r2SCAN+rVV10 gives neutral v(S) in Ba3TiS5 in I4/mcm, No. 140 an E_vac (most electronegative element) of 3.23 eV and a total magnetic moment change ΔM upon vacancy formation of 0.96 μB.